First-principles data

1. (101) surface of α-cristobalite SiO₂ with 4.9 Q³ silanols/nm², band of the O-H stretch of OH bonded to Si (one mode per cell) at the reacting site before the step O-SiMe3* + ZrCl4 → O-ZrCl3* + SiMe3Cl (earlier: SiMe3(NMe2) binds at O-H and loses NMe2 as HNMe2), 1.6 nm² surface cell: GGA-PBEsol (remark: not checked against measurements) infrared intensity per cell for polarization perpendicular to the surface 32 km/mol